First-principles data

wurtzite ZnO alloyed with Cd at 8.33% of the cation sites, fully relaxed Zn44Cd4O48 supercell, one special quasi-random structure; LDA (remark: the same calculation in r2SCAN+rVV10 missed its lab check); optical dielectric constant normal to the c-axis: 5.44; high-frequency dielectric constant parallel to the c axis: 5.45
wurtzite-type ZnO containing In at 12.5% of cation sites and charge-balancing cation vacancies at 6.25% of cation sites, fully relaxed Zn39In6O48 supercell, one special quasi-random structure; LDA (remark: the same calculation in r2SCAN+rVV10 missed its lab check; the gap is narrow, which makes responses unsure); optical dielectric constant normal to the c-axis: 5.28; high-frequency dielectric constant parallel to the c axis: 5.24
beryllium- and tin-codoped wurtzite AlN, with 16.7% and 16.7% of cation sites occupied, respectively, fully relaxed Al32Be8Sn8N48 supercell, one special quasi-random structure; r²SCAN (remark: the same calculation in r2SCAN+rVV10 missed its lab check); optical dielectric constant normal to the c-axis: 4.77; high-frequency dielectric constant parallel to the c axis: 4.99
wurtzite AlN with 16.7% B on the cation sublattice, the B atoms filling neighboring basal planes in turn, no applied stress or strain, modeled with an Al40B8N48 cell; HSE06 (remark: the same calculation in r2SCAN+rVV10 missed its lab check); optical dielectric constant normal to the c-axis: 4.21; high-frequency dielectric constant parallel to the c axis: 4.34